Calculated properties

DFT (r2SCAN) predicts that potassium cyanamide (C2/m) has a lattice thermal conductivity in its best direction at 300 K by the Boltzmann equation in r2SCAN of 3.10 W/(m K).
DFT (r2SCAN) predicts that cubic boron phosphide has a lattice thermal conductivity in its best direction at 300 K by the Boltzmann equation in r2SCAN of 470.27 W/(m K) and a rise in the lattice thermal conductivity in r2SCAN at 300 K with one isotope of each element of 11.4 %.
DFT (r2SCAN) gives Mg2CdZnS4 (I-42m) a lattice thermal conductivity in its best direction at 300 K by the Boltzmann equation in r2SCAN of 10.92 W/(m K).
DFT (r2SCAN) gives Ca2MgAl2Si3O12 (P-1) a lattice thermal conductivity in its best direction at 300 K by the Boltzmann equation in r2SCAN of 7.29 W/(m K).
r²SCAN+rVV10 predicts that Hf2N2S (Immm) has a lattice thermal conductivity in its best direction at 300 K by the Boltzmann equation in r2SCAN of 19.46 W/(m K).
DFT (r2SCAN) predicts that Zn3Ti2O7 (Cmc21) has a lattice thermal conductivity in its best direction at 300 K by the Boltzmann equation in r2SCAN of 3.05 W/(m K).
DFT (r2SCAN) gives Li8TiO6 (P63cm) a lattice thermal conductivity in its best direction at 300 K by the Boltzmann equation in r2SCAN of 6.33 W/(m K).
r²SCAN+rVV10 predicts that Mg2CdSe3 (Cc) has a lattice thermal conductivity in its best direction at 300 K by the Boltzmann equation in r2SCAN of 5.81 W/(m K).
r²SCAN+rVV10 gives HgGa4Sb4Te (R3m) a lattice thermal conductivity in its best direction at 300 K by the Boltzmann equation in r2SCAN of 4.17 W/(m K).
DFT (r2SCAN) gives Li5TaO5 (C2/m) a lattice thermal conductivity in its best direction at 300 K by the Boltzmann equation in r2SCAN of 7.82 W/(m K).
DFT (r2SCAN) predicts that beryllium telluride (F-43m) has a lattice thermal conductivity in its best direction at 300 K by the Boltzmann equation in r2SCAN of 77.28 W/(m K).
r²SCAN+rVV10 gives MgInAlS4 (I-4) a lattice thermal conductivity in its best direction at 300 K by the Boltzmann equation in r2SCAN of 8.80 W/(m K).
DFT (r2SCAN) predicts that CaMoN3 (C2/m) has a lattice thermal conductivity in its best direction at 300 K by the Boltzmann equation in r2SCAN of 9.88 W/(m K).
r²SCAN+rVV10 predicts that MgZn2S3 (Imm2) (temperature: 300) has a lattice thermal conductivity in its best direction at 300 K by the Boltzmann equation in r2SCAN of 19.64 W/(m K), a mean lattice thermal conductivity with one isotope of each element at 300 K by the Boltzmann equation in r2SCAN of 18.54 W/(m K), a share of the heat-carrying phonons' scattering that is by four-phonon collisions at 300 K by the Boltzmann equation in r2SCAN of 10.3 %, a free path beyond which half of the heat is carried at 300 K by the Boltzmann equation in r2SCAN of 248.8 nm, a lattice thermal conductivity along a at 300 K by the Boltzmann equation in r2SCAN of 19.64 W/(m K) and a lattice thermal conductivity along b at 300 K by the Boltzmann equation in r2SCAN of 16.74 W/(m K).
DFT (r2SCAN) gives Cd6PdO8 (Fm-3m) a lattice thermal conductivity in its best direction at 300 K by the Boltzmann equation in r2SCAN of 5.64 W/(m K).
DFT (r2SCAN) gives gallium tantalate (C2/m) a lattice thermal conductivity in its best direction at 300 K by the Boltzmann equation in r2SCAN of 11.54 W/(m K).
DFT (r2SCAN) predicts that BiZrO4 (P-1) has a lattice thermal conductivity in its best direction at 300 K by the Boltzmann equation in r2SCAN of 2.51 W/(m K) and a rise in the lattice thermal conductivity in r2SCAN at 300 K with one isotope of each element of 0.11 %.
DFT (r2SCAN) predicts that SrCdCl4 (I41/a) has a lattice thermal conductivity in its best direction at 300 K by the Boltzmann equation in r2SCAN of 0.79 W/(m K).
DFT (r2SCAN) gives calcite-type gallium borate (R-3c) a lattice thermal conductivity in its best direction at 300 K by the Boltzmann equation in r2SCAN of 17.49 W/(m K).
DFT (r2SCAN) gives MgZn2BeO4 (I-42m) a lattice thermal conductivity in its best direction at 300 K by the Boltzmann equation in r2SCAN of 30.22 W/(m K).
r²SCAN+rVV10 gives Sr2In2SeS4 (P-3m1) a lattice thermal conductivity in its best direction at 300 K by the Boltzmann equation in r2SCAN of 6.31 W/(m K).
r²SCAN+rVV10 gives Mg3CdTe4 (P-43m) (temperature: 300) a lattice thermal conductivity in its best direction at 300 K by the Boltzmann equation in r2SCAN of 6.66 W/(m K), a mean lattice thermal conductivity with one isotope of each element at 300 K by the Boltzmann equation in r2SCAN of 6.83 W/(m K), a share of the heat-carrying phonons' scattering that is by four-phonon collisions at 300 K by the Boltzmann equation in r2SCAN of 19.0 %, a free path beyond which half of the heat is carried at 300 K by the Boltzmann equation in r2SCAN of 124.5 nm, a lattice thermal conductivity along a at 300 K by the Boltzmann equation in r2SCAN of 6.66 W/(m K) and a lattice thermal conductivity along b at 300 K by the Boltzmann equation in r2SCAN of 6.66 W/(m K).
r²SCAN+rVV10 predicts that alpha-Al4SiC4 has a lattice thermal conductivity in its best direction at 300 K by the Boltzmann equation in r2SCAN of 33.59 W/(m K).
DFT (r2SCAN) gives BaCa3SiN4 (I41/a) a lattice thermal conductivity in its best direction at 300 K by the Boltzmann equation in r2SCAN of 1.00 W/(m K).
r²SCAN+rVV10 predicts that CsMgP (P4/nmm) (temperature: 300) has a lattice thermal conductivity in its best direction at 300 K by the Boltzmann equation in r2SCAN of 4.55 W/(m K), a mean lattice thermal conductivity with one isotope of each element at 300 K by the Boltzmann equation in r2SCAN of 3.58 W/(m K), a share of the heat-carrying phonons' scattering that is by four-phonon collisions at 300 K by the Boltzmann equation in r2SCAN of 11.3 %, a free path beyond which half of the heat is carried at 300 K by the Boltzmann equation in r2SCAN of 18.0 nm, a lattice thermal conductivity along a at 300 K by the Boltzmann equation in r2SCAN of 4.55 W/(m K) and a lattice thermal conductivity along b at 300 K by the Boltzmann equation in r2SCAN of 4.55 W/(m K).
DFT (r2SCAN) gives Al2GeS (I-42d) a lattice thermal conductivity in its best direction at 300 K by the Boltzmann equation in r2SCAN of 17.40 W/(m K).
r²SCAN+rVV10 predicts that forsterite (magnesium orthosilicate) has a lattice thermal conductivity in its best direction at 300 K by the Boltzmann equation in r2SCAN of 15.25 W/(m K).
DFT (r2SCAN) gives perovskite yttrium scandate a lattice thermal conductivity in its best direction at 300 K by the Boltzmann equation in r2SCAN of 3.59 W/(m K).
DFT (r2SCAN) gives strontium yttrium oxide (Pnma) a lattice thermal conductivity in its best direction at 300 K by the Boltzmann equation in r2SCAN of 7.19 W/(m K).
DFT (r2SCAN) gives Zr3SnO8 (P2) (temperature: 300) a lattice thermal conductivity in its best direction at 300 K by the Boltzmann equation in r2SCAN of 9.10 W/(m K), a mean lattice thermal conductivity with one isotope of each element at 300 K by the Boltzmann equation in r2SCAN of 7.63 W/(m K), a share of the heat-carrying phonons' scattering that is by four-phonon collisions at 300 K by the Boltzmann equation in r2SCAN of 3.1 %, a free path beyond which half of the heat is carried at 300 K by the Boltzmann equation in r2SCAN of 26.2 nm, a lattice thermal conductivity along a at 300 K by the Boltzmann equation in r2SCAN of 9.05 W/(m K) and a lattice thermal conductivity along b at 300 K by the Boltzmann equation in r2SCAN of 5.57 W/(m K).
DFT (r2SCAN) predicts that MgZnS2 (Pna21) (temperature: 300) has a lattice thermal conductivity in its best direction at 300 K by the Boltzmann equation in r2SCAN of 13.39 W/(m K), a mean lattice thermal conductivity with one isotope of each element at 300 K by the Boltzmann equation in r2SCAN of 13.14 W/(m K), a share of the heat-carrying phonons' scattering that is by four-phonon collisions at 300 K by the Boltzmann equation in r2SCAN of 8.3 %, a free path beyond which half of the heat is carried at 300 K by the Boltzmann equation in r2SCAN of 178.4 nm, a lattice thermal conductivity along a at 300 K by the Boltzmann equation in r2SCAN of 12.17 W/(m K) and a lattice thermal conductivity along b at 300 K by the Boltzmann equation in r2SCAN of 12.61 W/(m K).
DFT (r2SCAN) predicts that HgGa4As4S (R3m) has a lattice thermal conductivity in its best direction at 300 K by the Boltzmann equation in r2SCAN of 8.05 W/(m K).